Calculated properties

compound, symmetry, theory, volume per atom [Å³ per atom]
Tl2CuInF6, "Fm-3m, No. 225", r²SCAN, 16